| compound | symmetry | case | functional | remark | mode-averaged phonon-defect scattering rate at 4 THz with only the interatomic force constants (IFCs) perturbed [ns⁻¹] | mode-averaged phonon-defect scattering rate at 6 THz with only the interatomic force constants (IFCs) perturbed [ns⁻¹] | mode-averaged phonon-defect scattering rate at 8 THz with only the interatomic force constants (IFCs) perturbed [ns⁻¹] | mode-averaged phonon-defect scattering rate at 12 THz with only the interatomic force constants (IFCs) perturbed [ns⁻¹] | mode-averaged phonon-defect scattering rate at 16 THz with only the interatomic force constants (IFCs) perturbed [ns⁻¹] | mode-averaged phonon-defect scattering rate at 24 THz with only the interatomic force constants (IFCs) perturbed [ns⁻¹] |
|---|---|---|---|---|---|---|---|---|---|---|
| cubic C | Fd-3m, no. 227 | boron at a substitutional site (B_{C}), charge-neutral paramagnetic centers with 1 unpaired electron, N_def = 1×10^20 cm^-3 | HSE06 (partly with r²SCAN force constants) + T-matrix and Boltzmann transport | the same calculation in r2SCAN missed its lab check; leaves out scattering by the defect's spin or reorientation; the change in the bonds probably reaches beyond the atoms calculated; rough, as its electronic state depends on the k-points; the force constants are rough | 0.18 | 0.81 | 2.4 | 11 | 56 | 57 |